r2SCAN+rVV10 run on Eu3Tl2 (space group No. 127) finished: highest magnetic moment on any atom = 7.09 Bohr magnetons, spontaneous magnetization = 0.00 T, magnitude of the spin polarization at the Fermi level = 0.00 %, E(lowest non-FM order) − E(FM) = -17 meV per magnetic atom
DFT-r2SCAN run on Ba4Zn (space group No. 139) finished: highest magnetic moment on any atom = 0.13 Bohr magnetons, spontaneous magnetization = 0.00 T, magnitude of the spin polarization at the Fermi level = 0.00 %, E(lowest non-FM order) − E(FM) = -7 meV per magnetic atom
DFT-r2SCAN run on MnNi12Sb3 (space group No. 123) (remark: the magnetic order is undecided) finished: highest magnetic moment on any atom = 3.66 Bohr magnetons, spontaneous magnetization = 0.39 T, magnitude of the spin polarization at the Fermi level = 12 %, E(lowest non-FM order) − E(FM) = 3 meV per magnetic atom
DFT-r2SCAN run on Zr3Mn2Ni4 (space group No. 2) finished: highest magnetic moment on any atom = 3.18 Bohr magnetons, spontaneous magnetization = 0.46 T, magnitude of the spin polarization at the Fermi level = 20 %, E(lowest non-FM order) − E(FM) = 16 meV per magnetic atom
DFT-r2SCAN run on La3Co2Al3 (space group Cmcm) finished: highest magnetic moment on any atom = 1.41 Bohr magnetons, spontaneous magnetization = 0.14 T, magnitude of the spin polarization at the Fermi level = 25 %, E(lowest non-FM order) − E(FM) = 6 meV per magnetic atom
r2SCAN+U run on Mg2VO3 (space group No. 164) finished: highest magnetic moment on any atom = 2.18 Bohr magnetons, spontaneous magnetization = 0.00 T, E(lowest non-FM order) − E(FM) = -272 meV per magnetic atom
DFT-r2SCAN run on Ca3V5O12 (space group No. 230) finished: highest magnetic moment on any atom = 1.69 Bohr magnetons, spontaneous magnetization = 0.34 T, E(lowest non-FM order) − E(FM) = 23 meV per magnetic atom
DFT-r2SCAN run on Ni7Pt4 (space group No. 2) finished: highest magnetic moment on any atom = 0.95 Bohr magnetons, spontaneous magnetization = 0.60 T, magnitude of the spin polarization at the Fermi level = 64 %, E(lowest non-FM order) − E(FM) = 36 meV per magnetic atom
DFT-r2SCAN run on MnCo5Al2 (space group No. 139) finished: highest magnetic moment on any atom = 3.22 Bohr magnetons, spontaneous magnetization = 1.29 T, magnitude of the spin polarization at the Fermi level = 58 %, E(lowest non-FM order) − E(FM) = 12 meV per magnetic atom
r2SCAN+U+rVV10 run on chalcophanite (ZnMn3O7·3H2O) (remark: the magnetic order is undecided) finished: highest magnetic moment on any atom = 2.61 Bohr magnetons, spontaneous magnetization = 0.63 T, E(lowest non-FM order) − E(FM) = 0.0 meV per magnetic atom
DFT-r2SCAN run on TiMn6Sn6 (space group No. 191) (remark: the magnetic order is undecided) finished: highest magnetic moment on any atom = 3.58 Bohr magnetons, spontaneous magnetization = 0.00 T, magnitude of the spin polarization at the Fermi level = 0.00 %
DFT-r2SCAN run on Fe7Ni2 (space group No. 164) finished: highest magnetic moment on any atom = 3.02 Bohr magnetons, spontaneous magnetization = 2.38 T, magnitude of the spin polarization at the Fermi level = 52 %, E(lowest non-FM order) − E(FM) = 119 meV per magnetic atom
r2SCAN+rVV10 run on V3WTe7Se (space group No. 160) (remark: the magnetic order is undecided) finished: highest magnetic moment on any atom = 1.20 Bohr magnetons, spontaneous magnetization = 0.04 T, magnitude of the spin polarization at the Fermi level = 66 %, E(lowest non-FM order) − E(FM) = 0.0 meV per magnetic atom
DFT-r2SCAN run on dichromium carbide (space group No. 58) finished: highest magnetic moment on any atom = 1.89 Bohr magnetons, spontaneous magnetization = 0.00 T, magnitude of the spin polarization at the Fermi level = 0.00 %, E(lowest non-FM order) − E(FM) = -76 meV per magnetic atom
DFT-r2SCAN run on CaNb3O6 (space group No. 71) finished: highest magnetic moment on any atom = 0.18 Bohr magnetons, spontaneous magnetization = 0.00 T, E(lowest non-FM order) − E(FM) = -9 meV per magnetic atom
r2SCAN+rVV10 run on Gd2Os (space group No. 139) finished: highest magnetic moment on any atom = 7.11 Bohr magnetons, spontaneous magnetization = 0.00 T, magnitude of the spin polarization at the Fermi level = 0.00 %, E(lowest non-FM order) − E(FM) = -17 meV per magnetic atom